Simulation summary

At the PET-OMat-S (machine-learned potential) level, Ba2HfSe4 (P21/m) (remark: without LO-TO splitting) shows a top zone-centre optical mode of 250 cm^-1. At the r2SCAN level, Ca7Bi3O2 (I4/mmm) shows a formation enthalpy of -1.7 eV/atom. According to r2SCAN, Cd2Zn3S3Se2 (R3m) (uniaxial ε_[0001] = +2.4%, ε_⊥ = 0) has a calculated bandgap energy of 1.6 eV. According to PBEsol+DMFT, MgPd5Cu2 (I4/mmm) has a maximum long-time d-shell magnetic moment in the paramagnetic phase of 0.033 Bohr magnetons, a largest unscreened (instantaneous) d-shell local moment of 0.538 Bohr magnetons and a QP mass enhancement of 1.029. According to MACE-MPA-0 (machine-learned potential), calcium orthotellurate (R-3) has a single-crystal elastic constant C44 of 54.93 GPa, a Poisson's ratio (Voigt–Reuss–Hill average) of 0.260, a longitudinal wave speed c_L in a polycrystal of 6.613 km s⁻¹, a polycrystalline transverse sound velocity of 3.767 km s⁻¹ and an elastic-constant Debye temperature T_D of 520.8 K. At the SCAN+rVV10 level, xenon (P63/mmc) shows a volume of 58 Å^3/atom. At the r2SCAN+rVV10 level, Ge4H8N2S2 (C2/c) shows an average electron effective mass of 0.61 m_0. According to AM05, RbAg3S2 (C2/m) has a reciprocal of the direction-averaged inverse hole effective mass of 0.776 m_0. At the HSEsol level, Co2NiIn (P4/mmm) shows a magnetization M of 1.0 μB/atom. According to LDA, NbSeS (P3m1) has a calculated bandgap energy of 0.0 eV. According to LDA, Ag4Cl2IBr (Aem2) has a reciprocal of the direction-averaged inverse hole effective mass of 0.622 m_0. At the LDA (VWN) level, triiron aluminide (I4/mmm) (spin polarisation off) shows a mean density of states in a window of roughly ±0.2 eV centred on E_F of 2.139 states/eV per atom.